Formula & Case & Method & Remark & C_Q(²H) [MHz] & Electric-field-gradient (EFG) asymmetry η \\
\hline
amorphous InGaZnO4 (cooled at 3 K/ps) & H atom (neighbours Ga at 1.68 Å (which has 3 O), Zn at 1.76 Å (3 O); nearest O at 2.63 and 2.69 Å) at an O vacancy holding one H (charge +1; as H on metal; the missing O was bonded to 2 In, 1 Ga and 1 Zn; nearest metals Ga at 1.6 Å, Zn at 2.0 Å, In at 2.2 Å, In at 2.6 Å and Zn at 3.3 Å) & HSE06 on r2SCAN geometries & such values missed their lab check, which had only other elements; a learned potential made the glass & 0.052 & 0.52 \\